Simulation summary

- polar orthorhombic (Pca21) HfO2 with Lu on 6.25% of the cation sites and compensating vacancies on 1.56% of the O sites, (111) film at +2% biaxial strain, one quasi-random Hf30Lu2O63 cell: r²SCAN+rVV10 theoretical density 10.203 g/cm³, ω_eff of the polar phonons 280 cm^-1